Simulation summary

Crystal; Symmetry; Case; Method; Remark; Surface energy γ [J/m²]
Sc3Rh4Ga; R-3m; (01-18) surface; DFT-r2SCAN; -; 1.75
(201)-oriented orthorhombic La2Pd5Cu5 surface; Cmmm; -; DFT-r2SCAN; -; 1.48
(22-1)-oriented clinopyroxene MnGeO3 surface; -; -; r2SCAN+U; -; 0.88
(010)-oriented orthorhombic CsCuZrSe3 surface; Cmcm; -; DFT-r2SCAN; -; 0.26
(101)-oriented tetragonal La2ZnO4 surface; P42/ncm; -; DFT-r2SCAN; -; 1.06
(111)-oriented cubic Ti2Ni surface; Fd-3m; -; DFT-r2SCAN; -; 2.15
PbGe(BO3)2; R-3; (10-14) surface; DFT-r2SCAN; -; 0.59
Ni3PdSn4; P21/m; (10-3) surface, no spin; DFT-r2SCAN; -; 1.13
(0001)-oriented trigonal MgSb2O6 surface; P-31m; -; DFT-r2SCAN; may be polar; 2.01
(100)-oriented cubic perovskite TlMgF3 surface; -; -; DFT-r2SCAN; -; 0.44
(102)-oriented orthorhombic GaAlAsP surface; I212121; -; DFT-r2SCAN; -; 0.88
(112)-oriented orthorhombic La4NiO8 surface; Cmmm; spin-unpolarized; r2SCAN+U+rVV10; -; 1.20